| compound | symmetry | system | theory | remark | result |
|---|---|---|---|---|---|
| a-SiO2 (4.1 OH/nm²) | - | reaction [C5H13O2Si]* + Ru(chd)(CO)3 → [C5H13O2Si]Ru(chd)(CO)2* + CO (Ru(chd)(CO)3 = tricarbonyl(1,3-cyclohexadiene)ruthenium) at a full inhibitor layer of trimethoxy(propyl)silane (bound by Si(nPr)(OMe)3 + H* → SiC5H13O2* + CH4O; 2.8 per nm²), 1.45 nm² cell, gas at 10 Pa | transition-state theory on HSE06-D3(BJ)//r2SCAN+rVV10 | not checked against measurements; one patch of a glass that a learned potential made; the slab has a lower form; with estimated vibrations | Arrhenius activation energy of desorption of the gaseous product (250 °C) 0.09 eV; log10 of the rate constant of desorption of the gaseous product in s⁻¹ (250 °C) 11.2 |
| underdense amorphous InGaZnO4 of density 5.24 g/cm³ | - | O atom (of a hydroxyl; neighbours In at 2.14 Å (which has 6 O), In at 2.17 Å (5 O); H at 0.967 Å; 0.97 Å from the defect) at interstitial H (charge +1; as a hydroxyl; nearest metals In at 2.6 Å, In at 2.7 Å, Ga at 3.0 Å, Ga at 3.1 Å and Zn at 3.1 Å) | LAK ΔSCF on r2SCAN geometries | a learned potential made the glass; without the cell's charged background, about 0.2 eV higher per unit of positive charge | core-level O 1s binding-energy shift (relative to its element's mean in the defect-free film) 1.31 eV |
| 4H-SiC | P63mc | Au on C's site, 4H polytype, hexagonal (h) C site, charge +3, no free-carrier scattering, 1e20 defects/cm³ | r2SCAN + T-matrix and Boltzmann transport | this method missed its lab check on dopants that give free carriers | mean phonon-defect scattering rate from the mass change alone (2 THz) 5.2 ns⁻¹; mean phonon-defect scattering rate from the mass change alone (3 THz) 70 ns⁻¹; mean phonon-defect scattering rate from the mass change alone (4 THz) 860 ns⁻¹; mean phonon-defect scattering rate from the mass change alone (6 THz) 130 ns⁻¹; mean phonon-defect scattering rate from the mass change alone (8 THz) 62 ns⁻¹; mean phonon-defect scattering rate from the mass change alone (12 THz) 79 ns⁻¹ |
| amorphous oxide with a metal composition of In:Ga:Zn = 4:1:1 | - | O atom (bonded to 2 In and 1 Ga; 2.93 Å from the defect) at an O vacancy (charge 0; the missing O was bonded to 3 In and 1 Ga; nearest metals Ga at 1.5 Å, In at 1.8 Å, In at 2.3 Å, In at 2.8 Å and In at 3.8 Å) | r2SCAN meta-GGA | not checked against measurements; a learned potential made the glass; with the core hole its sign may differ | initial-state O 1s binding-energy shift (relative to its element's mean in the defect-free film) -0.13 eV; initial-state O 1s binding-energy shift (relative to the same atom without the defect) -0.09 eV |
| (2×1)-reconstructed Si(100) carrying one Cl on every dimer atom | - | etch step (*Si)SiCl3 + HCl(g) → *SiH + SiCl4(g) (HCl breaking the last Si-Si back bond; once the site has reacted with 2 HCl), 1.18 nm² cell | ωB97M-V//r2SCAN+rVV10 | r2SCAN+rVV10 missed its lab check on barriers; a higher saddle may lie on the way; a lower path may exist; includes the strain of a crowded layer; other bonds change too | activation barrier (from the adsorbed state) 1.95 eV; transition-state energy (relative to the separated reactants) 1.78 eV; reverse barrier (from the adsorbed products) 3.64 eV; overall barrier (largest rise from any state to a later one, desorption included) 1.95 eV |
| a-Al2O3 (7.2 OH/nm²) | - | reaction O-H* + MoCl5 → O-MoCl4* + HCl at a full inhibitor layer of bis(dimethylamino)dimethylsilane (bound by SiMe2(NMe2)2 + H* → SiC4H12N* + C2H7N; 1.8 per nm²), 1.11 nm² cell, gas at 10 Pa | transition-state theory on optB88-vdW//r2SCAN+rVV10 | not checked against measurements; from a constrained structure, not a true saddle; one patch of a glass that a learned potential made; the slab has a lower form; the top may be a constrained point on the way into the layer; with estimated vibrations | log10 of the net rate per site in s⁻¹, ignoring competing reactions (250 °C) 3.0; log10 of the net rate per site in s⁻¹, ignoring competing reactions (400 °C) 2.2; log10 of the net rate per site in s⁻¹, ignoring competing reactions (550 °C) 1.7 |
| a-HfO2 (6.7 OH/nm²) | - | reaction O-[C3H9Si]* + HfI4 → O-HfI3* + [C3H9Si]I at a full inhibitor layer of (dimethylamino)trimethylsilane (bound by SiMe3(NMe2) + H* → SiC3H9* + C2H7N; 2.5 per nm²), 1.19 nm² cell, gas at 10 Pa | transition-state theory on optB88-vdW//r2SCAN+rVV10 | not checked against measurements; from a constrained structure, not a true saddle; one patch of a glass that a learned potential made; with estimated vibrations | log10 of the net rate per site in s⁻¹, ignoring competing reactions (150 °C) -1.2; log10 of the net rate per site in s⁻¹, ignoring competing reactions (250 °C) -1.4; log10 of the net rate per site in s⁻¹, ignoring competing reactions (350 °C) -1.5 |
| beta-Si3N4 | P6_3/m, No. 176 | substitutional oxygen impurity at the nitrogen site, in its lowest form at each charge | r2SCAN meta-GGA | a doubtful state; not checked against measurements | transition level above valence band (+1/-1) 3.32 eV; pressure coefficient of the transition level's height above the valence band (+1/-1) 9 meV/GPa; pressure coefficient of the transition level's depth below the conduction band (+1/-1) 5 meV/GPa |
| the reaction N2H4* → 2 NH2* on Mo(110) precovered with 8.0 O per nm² | - | 1.12 nm² cell | optB88-vdW//rev-vdW-DF2 | not checked against measurements | reaction energy (each species adsorbed separately) -2.17 eV |
| bixbyite In2O3 | - | substitutional zirconium impurity at the indium site, in its lowest form at each charge | r2SCAN meta-GGA | not checked against measurements | lowest principal value of the elastic dipole (positive if it expands the crystal) (charge +1, Fermi level at the valence band top) -1.0 eV; middle principal value of the elastic dipole (positive if it expands the crystal) (charge +1, Fermi level at the valence band top) -0.2 eV; highest principal value of the elastic dipole (positive if it expands the crystal) (charge +1, Fermi level at the valence band top) 0.3 eV |
| Ru (0001), bare | - | reaction Ru(dmbd)(CO)3 → Ru(dmbd)(CO)2* + CO* (Ru(dmbd)(CO)3 = tricarbonyl(2,3-dimethylbutadiene)ruthenium) at a full inhibitor layer of (dimethylamino)trimethylsilane (bound by SiMe3(NMe2) → SiC5H14N* + ½ H2; 1.9 per nm²), less one molecule per cell,, 1.57 nm² cell, gas at 10 Pa | transition-state theory on r2SCAN+rVV10 | not checked against measurements; from a constrained structure, not a true saddle; with estimated vibrations | Arrhenius activation energy of the reaction from the adsorbed state (250 °C) 0.18 eV; log10 of the prefactor of the reaction from the adsorbed state in s⁻¹ (250 °C) 13.1; log10 of the rate constant of the reaction from the adsorbed state in s⁻¹ (250 °C) 11.4; log10 of the reverse rate constant in s⁻¹ (250 °C) 8.1; log10 of the forward rate per site in s⁻¹, ignoring the reverse reaction (250 °C) 4.1 |
| bare CoSi2(111), ending in a Si-Co-Si trilayer | - | N atom (bonded to O, and to 2 Si and Co of the surface) of intact adsorbed NO, coverage 0.91 per nm² | r2SCAN ΔSCF on r2SCAN+rVV10 geometries | its lab check passed, but had no case like this | core-level N 1s binding energy (from the Fermi level, calibrated to one measured line) 398.93 eV |